DFT results

FeMnGd2O6 (P21/c); r2SCAN+U+rVV10; crystal density 7.56 g/cm³; E_hull (compound itself excluded from the hull) 18 meV atom⁻¹
Th3Lu2C (R-3m); r2SCAN; crystal density 11.20 g/cm³; E_hull (compound itself excluded from the hull) 31 meV atom⁻¹; cohesive energy (E_coh) 5.89 eV per atom; D(E_F) 0.91 per eV per atom
Li2Rb2SiO4 (P-1); r2SCAN; crystal density 3.60 g/cm³; E_hull (compound itself excluded from the hull) -18 meV atom⁻¹; cohesive energy (E_coh) 4.69 eV per atom
SbAsBr5F3 (Cm); r2SCAN+D4; crystal density 3.73 g/cm³
V4MnN5 (Cmcm); r2SCAN; crystal density 6.34 g/cm³; D(E_F) 0.122 per eV per atom
Lu2CaSrO5 (Cmcm); r2SCAN; crystal density 7.28 g/cm³; E_hull (compound itself excluded from the hull) 25 meV atom⁻¹; cohesive energy (E_coh) 6.49 eV per atom
barium hydroxide (Cm); r2SCAN+rVV10; crystal density 4.10 g/cm³; cohesive energy (E_coh) 4.43 eV per atom; vs experiment: Ba(OH)2 (rhombic): density = 4.5 g/cm³ (293 K)
pyrochlore Mn2Tb2O7; r2SCAN+U; crystal density 7.29 g/cm³; E_hull (compound itself excluded from the hull) -39 meV atom⁻¹